Computed values

According to DFT-r2SCAN, WMnIr6 [P4/mmm] has an incompressibility of 330 GPa.

At the r2SCAN+rVV10 level, monoclinic K2YBiTe4 [P2/m, no. 10] shows an incompressibility of 31 GPa.

At the DFT-r2SCAN level, tetragonal SrMgAu2Si [I-4m2, no. 119] shows an incompressibility of 75 GPa.

At the r2SCAN+U level, rhombohedral manganese fluorosilicate [R-3, no. 148] shows an incompressibility of 27 GPa.

At the DFT-r2SCAN level, tetragonal NiRhSi [P4/nmm, no. 129] shows an incompressibility of 237 GPa.

At the DFT-r2SCAN level, tetragonal Ca5Rh2Au [I4/mcm, no. 140] shows an incompressibility of 41 GPa.

According to r2SCAN+U, trigonal NiAu2GaO4 [P-3m1, no. 164] has an incompressibility of 176 GPa.

At the DFT-r2SCAN level, orthorhombic NbMnCoPt [Pmmm, no. 47] shows an incompressibility of 191 GPa.